Computed values

RPBE//r2SCAN+rVV10 predicts that the clean Ta(110) surface after uptake of 26.1 O atoms/nm² (surface unit cell of 0.92 nm²) (remark: a rebuilt layer, which a real surface needn't reach; r2SCAN+rVV10 missed its lab check on level shifts) has an electron work function of 4.80 eV and a work function shift with respect to the unmodified surface of 0.17 eV.

r2SCAN gives an O atom (bonded to 2 Ga and 1 Zn at 1.83 to 2.01 Å) in amorphous GaZnO_x (Ga/Zn = 5/1) (undefected host, quenched structure no. 8) (remark: such values missed their lab check; a learned potential made the glass) a ¹⁷O quadrupolar coupling constant C_Q of 2.98 MHz and a quadrupole asymmetry parameter η of 0.89.

LDA predicts that wurtzite AlN with Mg on 16.7% of the cation sites and Ge on 16.7% of the cation sites (stress-free, one quasi-random Al32Mg8Ge8N48 cell, uniform polarization reversal through the layered hexagonal structure) (remark: the same calculation in r2SCAN+rVV10 missed its lab check; real films switch at far lower fields) has an Ec (intrinsic, max. path slope, forward) of 29.5 MV/cm and an Ec,int from the path's maximum slope, backward direction of 28.8 MV/cm.

r2SCAN gives the B_Ga–V_N complex in GaN (charge +3, Cs symmetry, local vibrational mode: the 8th highest of 9, in a phonon gap) (remark: its lab check passed, but had no case like this) a mode frequency (harmonic) of 422 cm⁻¹ and a harmonic wavenumber ν̃ after ¹¹B → ¹⁰B isotope substitution of the defect boron atom of 426 cm⁻¹.

HSE06 gives a Si dangling bond (backed by two O and one Si) with added CH3 near the interface of SiO2 on Si0.75Ge0.25(110) strained to Si (1.4 Å into the a-SiO₂ from interface 1) (remark: one site in one model; the site was built around H, so may be tight; a lower structure may be missing; not checked against measurements) an E_bind (>0 = bound) relative to free CH₃•, charge 0 before and after of 3.17 eV, a ΔEb (positive if bound) relative to a free CH₃ radical for EF = E_VBM(Si₀.₇₅Ge₀.₂₅) of 2.82 eV, a binding energy (positive if bound) relative to a free CH₃ radical, Fermi level at mid-gap of Si₀.₇₅Ge₀.₂₅ of 3.17 eV and a binding energy of CH₃ (positive for bound) referenced to the free CH₃ radical, EF at the conduction-band minimum of Si₀.₇₅Ge₀.₂₅ of 3.17 eV.

r2SCAN+rVV10 gives the band of the bend of OH bonded to Si (2 modes per cell) at the reacting site after the step O-MoCl4* + SiH4 → O-MoHCl3* + SiH3Cl (earlier: MoCl5 binds at O-H and loses Cl as HCl) on α-cristobalite SiO2(101) with 4.9 single silanols per nm² (1.6 nm² cell) (remark: not checked against measurements; noisy force constants; the product may have lower forms) a per-cell infrared absorption intensity for light polarized normal to the surface of 58 km/mol.

r2SCAN on r2SCAN+rVV10 geometries predicts that a C atom (bonded to 3 H and C; one of 2 alike) of intact adsorbed acetylacetone (enol) on bare bixbyite In2O3(111) (coverage 0.56 per nm²) (remark: at best metastable, as a reacted form is lower) has a ground-state QTAIM charge of C of 0.00 e, a Bader charge on core-ionised C, counting the hole's positive charge of -1.10 e, an adsorbate's uptake of Bader electrons in response to core ionisation (overstates the charge transfer) of 0.20 and a spread of the C 1s initial-state shifts across like atoms (highest minus lowest) of 0.26 eV.

r2SCAN+rVV10 predicts that a single Sb adatom on monolayer 1T-SnS2 (remark: not checked against measurements; may depend on the cell and k-mesh) has an Ead, free-atom reference (negative for exothermic adsorption) of -0.796 eV.

r2SCAN gives an O atom (bonded to 2 In and 2 Ga; 3.58 Å from the defect) at an O vacancy (charge +2; the missing O was bonded to 2 In and 1 Ga; nearest metals In at 1.9 Å, In at 2.3 Å, Ga at 2.6 Å, Ga at 3.1 Å and In at 3.2 Å) in amorphous In-Ga oxide (In:Ga = 1:1) (remark: not checked against measurements; a learned potential made the glass; without the cell's charged background, about 0.2 eV higher per unit of positive charge; with the core hole its sign may differ) an initial-state O 1s core-level binding energy shift relative to the O average in the defect-free film of 0.12 eV and a defect-induced initial-state shift in the O 1s binding energy of the same atom of 0.06 eV.

r2SCAN+rVV10 gives a tetragonal P4mm BaTiO₃(001) ferroelectric capacitor with Pt(001) electrodes under short-circuit boundary conditions (17 cation planes thick, ending in BaO, fcc Pt strained to fit the film, abrupt single-domain model, with Ca in place of all the outermost cations at its top interface, polarized away from the top interface, at the interface that the polarization points toward) (remark: not checked against measurements) an areal number density of film Ba to electrode Pt contacts of 31.8 per nm², a smallest interatomic separation between film-side Ba and electrode-side Pt of 3.15 angstrom and a mean interfacial bond length between film Ba and electrode Pt of 3.98 angstrom.

r2SCAN+rVV10 predicts that polar orthorhombic (Pca21) ZrO2 with Ba on 6.25% of the cation sites and compensating vacancies on 3.12% of the O sites (clamped to the polar phase's (111) plane at +2% biaxial strain, in its own lowest orientation, one quasi-random Zr30Ba2O62 cell) (remark: the best-oriented polar phase is strongly distorted) has an effective coordination number of barium of 7.3, an average bond length lav of Ba of 2.644 angstrom, an effective coordination number of zirconium of 6.4, an average bond length lav of Zr of 2.142 angstrom, an effective coordination number of oxygen of 3.2 and an average bond length lav of O of 2.145 angstrom.

r2SCAN+rVV10 predicts that an unsupported (101) nanosheet comprising 5 cationic layers of t-HfO₂ (P42/nmc) (5 adsorbed H₂O per face per 45 Å² surface unit cell, indices based on a 3.6 × 3.6 × 5.2 Å unit cell) (remark: not checked against measurements; it may have no barrier to the lower form; some molecules are loosely bound and turn easily; sensitive to the arrangement of H; only metastable; the k-mesh can miss a band edge) has an ionisation potential averaged over the two faces of 5.67 eV and an E_vac − E_CBM averaged over both faces of 0.80 eV.